Computed values

rhombohedral MoB2, Ti_Mo center, on 1 of 8 sublattice sites; TM; DOS near EF (about ±0.4 eV): 0.287 states/eV per atom
Al3GaN2Sb2 in Cmm2; HSE06; DOS near EF (about ±0.4 eV): 0.162 states/eV per atom
Ga6N3As2Sb in Cm, Sn_Ga center (site 4 of 6), on 1 of 18 sublattice sites; PBEsol; DOS near EF (about ±0.4 eV): 0.073 states/eV per atom
AgSr5O6 in C2/m, neutral V_O center (site 1 of 2), supercell of 36 atoms; HSE06; DOS near EF (about ±0.4 eV): 0.266 states/eV per atom
Sc4SiAsS2 in P2/m; LDA; DOS near EF (about ±0.4 eV): 0.297 states/eV per atom
Zr5ScN6 in C2/m; r2SCAN+D3(BJ); DOS near EF (about ±0.4 eV): 0.294 states/eV per atom
NbTi2CN2 in I4/mmm, neutral C_i center, supercell of 30 atoms; PBEsol; DOS near EF (about ±0.4 eV): 0.349 states/eV per atom
AlIn2 in Fddd, neutral V_In center (13-fold site), supercell of 36 atoms; r2SCAN; DOS near EF (about ±0.4 eV): 0.427 states/eV per atom
La6As2P3Se in P-1, neutral As_P center (site 2 of 2), supercell of 36 atoms; HSE06; DOS near EF (about ±0.4 eV): 0.186 states/eV per atom
SnNi2Hf2(100) surface in P42/mnm, 7.0-Å-thick slab; HSE06; DOS near EF (about ±0.4 eV): 0.508 states/eV per atom
Ru2LaSrGe2 in P4mm; r2SCAN+SOC; DOS near EF (about ±0.4 eV): 0.609 states/eV per atom
SnPt3Se8 in P-3m1, neutral Pt-on-Se antisite (site 1 of 4), 36-atom cell; HSE12; DOS near EF (about ±0.4 eV): 0.045 states/eV per atom